Crystal & Case & Method & Remark & Result \\
\hline
BH2F(a) → BHF(a) + H(a) on the Rh(211) facet & - & harmonic transition-state theory on RPBE//rev-vdW-DF2 & further bonds break past the saddle & log10(k_f/s⁻¹) at 200 °C 8.8; log10(k_f/s⁻¹) at 300 °C 9.7; log10(k_f/s⁻¹) at 400 °C 10.4; log10 of the reaction probability per gas-surface collision at 300 °C 0.0 \\
CF3/Co(0001) adsorption system & - & optB88-vdW//rev-vdW-DF2 & the same calculation in rev-vdW-DF2 missed its lab check & formation energy referenced to gas-phase HF, CH4 and H2 2.28 eV \\
amorphous In-Ga-Zn oxide (In:Ga:Zn = 10:1:1) & O atom (neighbours Zn at 1.99 Å (which has 4 O), In at 2.17 Å (5 O), In at 2.28 Å (6 O), In at 2.38 Å (6 O); 2.6 Å from the defect) at an O vacancy (charge +2; the missing O was bonded to 3 In; nearest metals In at 2.4 Å, In at 2.6 Å, In at 2.9 Å, In at 2.9 Å and Zn at 3.2 Å) & r2SCAN with a full core hole & such values missed their lab check; a learned potential made the glass & O K-edge XAS onset shift vs. the same atom in the defect-free structure -0.13 eV; O K-edge XAS spectral centroid relative to that of the same atom in the absence of the defect -0.45 eV \\
Ba-alloyed SrTiO3 perovskite with 4 Ba on the Sr sublattice per 8 formula units & one quasi-random cell, (110) film at +2% biaxial strain, space group Cc, pseudocubic axes a ≤ b & r2SCAN+rVV10 & not checked against measurements; for one orientation of the dopants & lattice constant a 3.970 Å; b-axis length 3.970 Å; c-axis lattice constant 4.029 Å; volume per formula unit 63.48 Å³; average cation–anion–cation bond angle between linked octahedra 171.6 deg; maximum angular distortion of the unit cell from 90° 1.7 deg \\